orthorhombic Al2LaRh (Cmcm, No. 63) | r2SCAN+SOC | density of states within about 0.2 eV of the Fermi level 0.557 states/eV per atom
orthorhombic Co4Pd3 (Immm, No. 71) | DFT-LDA | density of states within about 0.2 eV of the Fermi level 1.019 states/eV per atom | spin polarisation near the Fermi level -61.82 % | largest spin moment on one atom 1.779 μB
YScIrZn, (110) film, about 10 Å thick | optB88-vdW | density of states within about 0.2 eV of the Fermi level 0.778 states/eV per atom
La6Co2Pd, (11-20) film, about 14 Å thick ({10-10} on the underlying hexagonal axes) | HSE06 hybrid DFT | density of states within about 0.2 eV of the Fermi level 0.884 states/eV per atom
Co3Ge2Zn2, slab cut parallel to the (0001) plane, about 13 Å thick (on the ordered crystal's own axes), with Hg for the outermost Zn | DFT-LDA | density of states within about 0.2 eV of the Fermi level 0.707 states/eV per atom
tetragonal Au4RhY5(110) (P4/mmm, No. 123), 9.9 Å film | r2SCAN meta-GGA (remark: doubtful) | density of states within about 0.2 eV of the Fermi level 0.695 states/eV per atom
Hf4TiC2N3 (Immm) | r2SCAN meta-GGA | density of states within about 0.2 eV of the Fermi level 0.310 states/eV per atom
rhombohedral Fe3Ni5 (R3m, No. 160) | N12 | density of states within about 0.2 eV of the Fermi level 1.270 states/eV per atom | spin polarisation near the Fermi level -54.06 % | largest spin moment on one atom 2.384 μB
monoclinic CuIr(100) (C2/m, No. 12), 10.7 Å film | MS-B86bl | density of states within about 0.2 eV of the Fermi level 1.248 states/eV per atom
orthorhombic CoTi (Pnma, No. 62) | DFT-LDA | density of states within about 0.2 eV of the Fermi level 0.874 states/eV per atom
ZrSi2-type Ge2Hf(110), 14.7 Å film | r2SCAN+D3(BJ) | density of states within about 0.2 eV of the Fermi level 0.256 states/eV per atom
tetragonal AlCaIr2Zr(100) (I-4m2, No. 119), 4.2 Å film | DFT (PBEsol) (remark: doubtful) | density of states within about 0.2 eV of the Fermi level 0.718 states/eV per atom
tetragonal AlCuNb(110) (I4mm, No. 107), 8.1 Å film | HSE06 hybrid DFT | density of states within about 0.2 eV of the Fermi level 0.383 states/eV per atom
YAu4 (C2/m), (100) surface, 10.0 Å film | r2SCAN meta-GGA | density of states within about 0.2 eV of the Fermi level 0.381 states/eV per atom
tetragonal MoW(100) (P4/nmm, No. 129), 8.9 Å film | r2SCAN+SOC (remark: doubtful) | density of states within about 0.2 eV of the Fermi level 0.781 states/eV per atom
trigonal AgCo (P-3m1, No. 164) | HSE06 hybrid DFT | density of states within about 0.2 eV of the Fermi level 0.213 states/eV per atom | spin polarisation near the Fermi level 0.27 % | largest spin moment on one atom 2.216 μB
YAl (Pm-3m) | r2SCAN+rVV10 | density of states within about 0.2 eV of the Fermi level 0.323 states/eV per atom | mean Fermi velocity 6.097 10⁵ m/s
rhombohedral Au6Ba2MgSi(11-20) (R-3m, No. 166), 10.1 Å film | DFT (PBEsol) (remark: doubtful) | density of states within about 0.2 eV of the Fermi level 0.417 states/eV per atom
TaRh3 (P63/mmc), (0001) surface, 6.6 Å film | r2SCAN+D3(BJ) | density of states within about 0.2 eV of the Fermi level 1.036 states/eV per atom
ZrTiSi (I4/mmm), (001) surface, 7.3 Å film | HSE12s | density of states within about 0.2 eV of the Fermi level 0.783 states/eV per atom
Ca2PtPd (Fm-3m), (110) surface, 9.7 Å film | HSE06 hybrid DFT (remark: doubtful) | density of states within about 0.2 eV of the Fermi level 0.313 states/eV per atom
tetragonal Ge2MnSc2(100) (P4/mbm, No. 127), 9.8 Å film | HISS (remark: not the ground state) | density of states within about 0.2 eV of the Fermi level 0.326 states/eV per atom | spin polarisation near the Fermi level 10.44 % | largest spin moment on one atom 4.528 μB
monoclinic AgFe2Pd8(100) (C2/m, No. 12), 19.8 Å film | HSE12 (remark: doubtful: the cells may be in different spin or electronic states, so their differences needn't come from the stated change) | density of states within about 0.2 eV of the Fermi level 0.295 states/eV per atom | spin polarisation near the Fermi level -38.84 %
cubic CuPtTaZn (F-43m, No. 216) | r2SCAN+D3(BJ)-ATM+SOC | density of states within about 0.2 eV of the Fermi level 0.294 states/eV per atom | mean Fermi velocity 2.876 10⁵ m/s